Calculated properties

gold indium selenide (AuInSe4) in C2/m / HSE06 (remark: doubtful: it relaxed to a cell whose proportions differ from the given one's by over 8%) / formation energy -0.17 eV/atom
GaIn3Sb2As6 in P3m1 / MS-B86bl (remark: doubtful: it includes the strain energy of another functional's geometry) / formation energy -0.02 eV/atom
Zn4MgSe2Te3 in R3m / r2SCAN / formation energy -0.73 eV/atom
intermetallic ScLa2Y in P4/mmm / LDA / formation energy 0.08 eV/atom
NiIn4Cu2 in I4/mmm / PBEsol / formation energy 0.02 eV/atom
yttrium indium oxide in R3c / LDA (remark: doubtful: it includes the strain energy of another functional's geometry) / formation energy -2.88 eV/atom
Cd5MgS4Se2 in Cm / WC / formation energy -0.76 eV/atom
orthorhombic indium monosulfide in Pnnm / PBEsol / formation energy -0.54 eV/atom; vs experiment: formation enthalpy = -138.1 kJ/mol (298.15 K)
iron nickel telluride (FeNi2Te3) in R-3c / r²SCAN+rVV10 / formation energy -0.07 eV/atom
CsRbZn2Bi2 in P4mm / r²SCAN+SOC / formation energy -0.33 eV/atom
K2Fr2OI2 in I4/mmm / HSE06 / formation energy -1.41 eV/atom
In2Cu2Te3S in C2 / LDA / formation energy -0.31 eV/atom